Simulation summary

Task: estimate the r2SCAN result for ordered Zn$_{0.4}$Cd$_{0.6}$Te (I$\bar{4}$m2).
Answer: lowest optical phonon at the zone centre (negative if imaginary) 31.03 cm⁻¹

Task: estimate the PET-OMat-S (machine-learned potential) result for nickel orthosilicate (Fd$\bar{3}$m) (under biaxial strain of +1.5% in the (111) plane).
Answer: lowest optical phonon at the zone centre (negative if imaginary) 148.4 cm⁻¹

Q: What does PBEsol give for Ba$_{2}$MgBi$_{2}$ (Cmc2$_{1}$)?
A: The lowest optical phonon at the zone centre (negative if imaginary) is 40.18 cm⁻¹, the mean lattice thermal conductivity at 300 K is 1.304 W/(m K) and the mean lattice thermal conductivity at 300 K with a single isotope of each element is 1.309 W/(m K).

Q: What does PBEsol give for Mo$_{4}$ZrN$_{4}$ (I4/m)?
A: The lowest optical phonon at the zone centre (negative if imaginary) is -76.64 cm⁻¹.

Task: estimate the HSE06 result for AlBP$_{2}$ (P$\bar{4}$m2).
Answer: lowest optical phonon at the zone centre (negative if imaginary) 117.0 cm⁻¹

Task: estimate the PBEsol result for CdHgSTe (Cm) (+3.6% shear strain between [010] and [001]).
Answer: lowest optical phonon at the zone centre (negative if imaginary) 21.75 cm⁻¹

Task: estimate the PBEsol result for LaPtGaN (P4/nmm).
Answer: lowest optical phonon at the zone centre (negative if imaginary) 81.65 cm⁻¹, resistivity from phonons at 300 K (in the basal plane) 23.22 μΩ cm, resistivity from phonons at 300 K (along c) 39.21 μΩ cm, electron-phonon coupling constant λ 0.539 and electrons' mean free path at 300 K 6.841 nm

Task: estimate the r2SCAN+D3(BJ) result for ordered KLiSe$_{0.5}$Te$_{0.5}$ (P4mm) (under uniaxial strain of +2.4% in the [110] direction).
Answer: lowest optical phonon at the zone centre (negative if imaginary) 80.87 cm⁻¹, mean electronic relative permittivity 3.942 and long-wavelength refractive index (mean over directions) 1.985

Q: What does PET-MAD-S 1.6 (machine-learned potential) give for magnesium sesquicarbide (C2/m) (under biaxial strain of +1.5% in the (100) plane)?
A: The lowest optical phonon at the zone centre (negative if imaginary) is 211.0 cm⁻¹.

Task: estimate the r2SCAN result for vanadium diphosphide (C2/m) (under uniaxial strain of -0.8% in the [001] direction).
Answer: lowest optical phonon at the zone centre (negative if imaginary) 222.9 cm⁻¹

Task: estimate the Stillinger-Weber (force field) result for ordered Cd$_{0.8}$Hg$_{0.2}$Te (I$\bar{4}$m2).
Answer: lowest optical phonon at the zone centre (negative if imaginary) 36.20 cm⁻¹

Task: estimate the vdW-DF3-opt1 result for TaPd (P4/nmm) (+3% biaxial strain in the (001) plane).
Answer: lowest optical phonon at the zone centre (negative if imaginary) 122.5 cm⁻¹

Q: What does HISS give for Nb3Ru (Fm-3m)?
A: The lowest optical phonon at the zone centre (negative if imaginary) is 202.4 cm⁻¹.

Task: estimate the PET-OMAD-S (machine-learned potential) result for GeSiC (Imm2) (under uniaxial strain of +1.5% in the [100] direction).
Answer: lowest optical phonon at the zone centre (negative if imaginary) 126.9 cm⁻¹

Task: estimate the r2SCAN result for Na$_{2}$YSbTe$_{4}$ (P2/m) (lattice fixed to that of Na$_{2}$LaSbTe$_{4}$).
Answer: lowest optical phonon at the zone centre (negative if imaginary) 21.82 cm⁻¹, mean electronic relative permittivity 9.374 and long-wavelength refractive index (mean over directions) 3.062

Task: estimate the r2SCAN+rVV10 result for PtSn2S3Se3 (P3m1).
Answer: lowest optical phonon at the zone centre (negative if imaginary) 21.84 cm⁻¹

Task: estimate the PBEsol result for MnPb2 (I4/mcm) (+4.5% shear strain between [110] and [001]).
Answer: lowest optical phonon at the zone centre (negative if imaginary) 51.49 cm⁻¹

Q: What does rVV10 give for ordered Hf$_{0.6}$Zr$_{0.4}$S$_{1.2}$Se$_{0.8}$ (P3m1) (under 2 GPa)?
A: The lowest optical phonon at the zone centre (negative if imaginary) is 17.02 cm⁻¹.

Q: What does PBEsol give for Ca$_{3}$S$_{2}$Se (P$\bar{3}$m1)?
A: The lowest optical phonon at the zone centre (negative if imaginary) is 111.6 cm⁻¹, the mean electronic relative permittivity is 5.440, the mean lattice thermal conductivity at 300 K is 10.07 W/(m K), the lattice thermal conductivity across the c axis at 300 K is 10.56 W/(m K), the lattice thermal conductivity along the c axis at 300 K is 9.068 W/(m K) and the mean lattice thermal conductivity at 300 K with a single isotope of each element is 10.60 W/(m K).

Q: What does PET-MAD-S 1.6+D3(BJ) (machine-learned potential) give for Ga5AsSb4 (Cm)?
A: The lowest optical phonon at the zone centre (negative if imaginary) is 56.64 cm⁻¹.

Q: What does r2SCAN give for brookite (titanium dioxide)?
A: The lowest optical phonon at the zone centre (negative if imaginary) is 123.9 cm⁻¹, the mean electronic relative permittivity is 6.362 and the long-wavelength refractive index (mean over directions) is 2.522.
When it is measured, the refractive index is 2.7 (brookite). When TiO2 (rutile, P42/mnm) is measured, the electronic permittivity is 7.33 (low temperature).

Task: estimate the EAM (force field) result for tetrataenite (NiFe) (shear strain of +2.4% between the [001] and [100] directions).
Answer: lowest optical phonon at the zone centre (negative if imaginary) 196.5 cm⁻¹

Q: What does optPBE-vdW give for Cu$_{2}$TeBr$_{6}$ (R$\bar{3}$)?
A: The lowest optical phonon at the zone centre (negative if imaginary) is 42.96 cm⁻¹.

Q: What does HISS give for Zr5Ga (P4/mmm)?
A: The lowest optical phonon at the zone centre (negative if imaginary) is 88.21 cm⁻¹.